β-In0.25Ga1.75O3/β-Ga2O3 on β-Ga2O3(001); a dielectric-dependent hybrid + SOC; electron barrier from the first layer into the second 0.168 eV; computed first layer's gap 4.86 eV; computed second layer's gap 5.04 eV
P6_3/mmc Ta2GaC(0001)/P2_1/c La2SiO5(010); r²SCAN+rVV10; shortest distance across 2.04 Å; interface dipole 2.43 eV
Fm-3m Xe(111)/P-3m1 BaMg2Sb2(0001); r²SCAN+rVV10; work of separation 0.154 J/m²; shortest distance across 3.71 Å; interface dipole -0.364 eV
I-42m Cu2CdSiTe4(001)/I-42d CuPN2(101) heterojunction; r²SCAN+rVV10 with HSE06 band edges; valence offset (film less substrate) 0.883 eV; conduction offset (film less substrate) -1.27 eV
Fm-3m MgO(100)/I-42m Cu2CdGeTe4(001) heterojunction; r²SCAN+rVV10 with HSE06 band edges; valence offset (film less substrate) -2.17 eV; conduction offset (film less substrate) 4.00 eV
Fm-3m HfN(100) on P-3m1 ZrSe2(0001), fit 2; r²SCAN+rVV10; shortest distance across 2.73 Å; interface dipole -2.96 eV
Pa-3 RuSe2(100)/P4_2/mnm GeO2(110); r²SCAN+rVV10; work of separation 1.13 J/m²; shortest distance across 2.44 Å; interface dipole -1.73 eV
F-43m ErNiSb(100) on P4/nmm SnO(001); r²SCAN+rVV10; work of separation 1.06 J/m²; shortest distance across 2.51 Å; interface dipole -0.280 eV
P6_3/mmc LaSeF(0001)/Pmn2_1 Cu2CdSiS4(010); r²SCAN+rVV10; work of separation 0.429 J/m²; shortest distance across 2.50 Å; interface dipole -0.116 eV
Zn3Ba2As2O2 [I4/mmm, tetragonal]; r²SCAN; energy of formation -1.5 eV/atom
P63/mmc BaAgP(0001) on C2/c BiO2(111); r²SCAN+rVV10 with HSE06 band edges; valence offset (film less substrate) 1.61 eV; conduction offset (film less substrate) 0.0357 eV
Cmcm HfTe5(010)/Fd-3m Ge(111); r²SCAN+rVV10 (remark: this method failed a lab check: work of separation); work of separation 0.578 J/m²
Fm-3m YSe(100) on P63/mmc AuSn(10-11); r²SCAN+rVV10; work of separation 1.48 J/m²; shortest distance across 2.79 Å; contact potential -2.06 eV
Fd-3m Si(100)/Pm-3m CsAu(100) heterojunction; r²SCAN+rVV10 with HSE06 band edges; valence offset (film less substrate) 0.417 eV; conduction offset (film less substrate) 0.463 eV
P3_121 Te(10-10) covered by Fd-3m TiW(100) [bcc (100)]; r²SCAN+rVV10 with HSE06 band edges (remark: this method failed a lab check: a barrier's change between two metals on one substrate); electron barrier 0.270 eV; hole barrier 0.142 eV
Pnma YScO3(100)/P-3m1 MgAl2C2(10-11); r²SCAN+rVV10; work of separation 2.21 J/m²; shortest distance across 1.79 Å; interface dipole -0.352 eV